With r2SCAN+rVV10 with HSE06 band edges, we obtain for the trigonal Cs$_{2}$PtC$_{2}$(10$\bar{1}$0)/rhombohedral RbYS$_{2}$(10$\bar{1}$4) heterointerface a valence offset (film less substrate) of 2.64 eV and a conduction offset (film less substrate) of 0.94 eV.
With HSE06, we obtain for the chalcopyrite ZnSnSb$_{2}$(110)/tetragonal InGaSb$_{2}$(100) [zincblende (110)] heterointerface (remark: not checked against measurements) a valence offset (film less substrate) of 0.00 eV and a conduction offset (film less substrate) of 0.25 eV.